Computed values

Al1 Ca1 Cl7 Ge1 (P3) by r²SCAN+rVV10 → atomic volume 31.0 Å³/atom
BaLa4Si3O13 (P21/m) by DD-r²SCANH with spin-orbit coupling → smallest vertical gap relative to the band gap Eg, both from DD-r2SCANH 0.00 eV
Ag2HgSnS4 (Pmn21) by HSE06+D3 → calculated bandgap energy 1.12 eV [observed: band gap = 1.32 eV (wurtzite-stannite)]
Au1 Ga6 Y1 (P4/mmm) by r2SCAN meta-GGA → calculated bandgap energy 0.00 eV
Ba2 Cu2 Gd2 O11 Ti2 (Pmc2_1) by r²SCAN+U → calculated bandgap energy 1.14 eV
ZnAs2 (P21/c), temperature: 300 by r2SCAN meta-GGA → largest eigenvalue of κ_lat (r2SCAN, phonon BTE, T = 300 K) 12.39 W/m-K, isotopically pure average lattice thermal conductivity at 300 K (r2SCAN, BTE) 10.51 W/m-K, fractional four-phonon contribution to the inverse lifetime of heat-carrying phonons at 300 K from Boltzmann transport theory at the r2SCAN level 7.3 %, cutoff MFP giving half of the total lattice thermal conductivity at 300 K by the BTE with the r2SCAN meta-GGA 198.3 nm, lattice thermal conductivity κa at 300 K from r2SCAN BTE calculations 9.68 W/m-K, κph(300 K) parallel to b from the Peierls–Boltzmann equation at the r²SCAN level 9.20 W/m-K
ordered Na0.5Li0.5Si (C2/c) by r2SCAN meta-GGA → atomic volume 21.3 Å³/atom
C3 Nb2 V2 (C2/m) by isotropic Eliashberg theory in r²SCAN → isotropic Eliashberg Tc 1.1 K
In1 Mo1 N2 (P3m1), spin-orbit: if heavy by linear response in r²SCAN → λep (r2SCAN, with any SOC correction) 0.63
TlLuTe2 (R-3m) by r²SCAN+rVV10 → ρ 7.94 g cm⁻³, energy above the convex hull of competing phases -51 meV/atom, cohesive energy per atom 4.12 eV per atom [observed: density = 7.73 g/cm³ (α-NaFeO2 type, X-ray density)]
O1 Te1 Ti1 (P2_13) by r²SCAN+U with the gap of HSE06, with independent particles → extinction coefficient κ of the film at a wavelength of 365 nm 2.81, 365 nm refractive index (RI) of the film 3.84
Rb1 Se1 Tl1 (R3m) by DD-r²SCANH with spin-orbit coupling → calculated bandgap energy 2.28 eV